First-principles data

IGZO (InGaZnO4) [No. 10], nearest-neighbor N_O–Zn_Ga pair, cation-ordered model, O sublattice site surrounded by 2 Ga + 2 Zn at 1.99 Å on average, spin moment 2 μB at charge +2 and 1 μB at charge +1, higher-energy local minimum at charge +1 by HSE06 + one-dimensional multiphonon theory (remark: one charge is never the lowest (negative U); depends on where the coupling is taken; such values missed their lab check badly, and real capture can be far faster) -> direct nonradiative multiphonon hole capture cross section at room temperature, initial charge state +1 2.2e-21 cm², direct nonradiative multiphonon hole capture cross section at T = 150 K, initial charge state +1 1.2e-22 cm², direct nonradiative multiphonon hole capture cross section at T = 450 K, initial charge state +1 9.6e-21 cm², direct multiphonon hole capture coefficient at room temperature for the defect in charge state +1 1.8e-14 cm³/s, E_a(σ_p) near 300 K, q = +1 before capture 0.10 eV
4H-silicon carbide [No. 186], nearest-neighbor B_C–Mg_Si pair, C(k) and Si(k) sites, spin moment 0 μB in the -1 charge state and 1 μB in the -2 charge state, with the -1 state in a metastable geometry by DD-r2SCAN + one-dimensional multiphonon theory with HSE06 coupling (remark: other routes probably dominate; depends on where the coupling is taken; such values missed their lab check badly, and real capture can be far faster) -> direct nonradiative multiphonon hole capture cross section at room temperature, initial charge state -2 3.5e-23 cm²